First-principles data

[DFT-r2SCAN] hexagonal RbB4CN3 [P-62m, No. 189], neutral nitrogen-site vacancy (remark: unsure): M_tot(with vacancy) − M_tot(pristine) = 0.00 Bohr magnetons
[DFT-r2SCAN] cubic AgCd26Se26At [F-43m, No. 216], neutral astatine-site vacancy: M_tot(with vacancy) − M_tot(pristine) = 0.00 Bohr magnetons
[DFT-r2SCAN] rhombohedral K2BiSbTe4 [R-3m, No. 166], neutral antimony-site vacancy: M_tot(with vacancy) − M_tot(pristine) = 1 Bohr magnetons
[DFT-r2SCAN] tetragonal SrLaCuO4 [I4mm, No. 107], neutral oxygen-site vacancy: M_tot(with vacancy) − M_tot(pristine) = 0.00 Bohr magnetons
[DFT-r2SCAN] triclinic Hf12O23 [P1, No. 1], neutral hafnium-site vacancy: M_tot(with vacancy) − M_tot(pristine) = 0.00 Bohr magnetons
[DFT-HSE06] trigonal Mg2AlSiSe4 [P-3m1, No. 164], neutral selenium-site vacancy: M_tot(with vacancy) − M_tot(pristine) = 0.00 Bohr magnetons
[r2SCAN+rVV10] orthorhombic Ba2AgO3 [Immm, No. 71], neutral oxygen-site vacancy: M_tot(with vacancy) − M_tot(pristine) = 0.00 Bohr magnetons
[DFT-r2SCAN] hexagonal LaZn3N3 [P63/mmc, No. 194], neutral nitrogen-site vacancy: M_tot(with vacancy) − M_tot(pristine) = 0.00 Bohr magnetons
[DFT-r2SCAN] tetragonal ScPt7 [I4/mmm, No. 139], neutral platinum-site vacancy: M_tot(with vacancy) − M_tot(pristine) = 0.00 Bohr magnetons
[DFT-r2SCAN] triclinic Lu8O11 [P-1, No. 2], neutral lutetium-site vacancy: M_tot(with vacancy) − M_tot(pristine) = 1 Bohr magnetons
[r2SCAN+rVV10] rhombohedral KBiTe2 [R-3m, No. 166], neutral tellurium-site vacancy: M_tot(with vacancy) − M_tot(pristine) = 0.00 Bohr magnetons
[r2SCAN+rVV10] I-Cu2WS4, neutral sulfur-site vacancy: M_tot(with vacancy) − M_tot(pristine) = 0.00 Bohr magnetons